Computed values

| Compound | Symmetry | Method | B0 [GPa] |
|---|---|---|---|
| AlCu2Ti | P4/mmm | PBEsol | 139 |
| Mg2AgInSe4 | I-42m | HSE06 | 48 |
| Pb3CdSe3Te | R3m | LDA | 30 |
| VCu2LiSeS3 | Cm | PBEsol | 28 |
| RuLa2Ca | R-3m | HSE06 | 25 |
| PtTiSe3Te | P3m1 | HSE06+D3(BJ) | 55 |
| AlAgSiO4 | I-4 | PBEsol | 80 |
| In4PAs2Sb | P-4m2 | PET-OMAD-S (machine-learned potential) | 52 |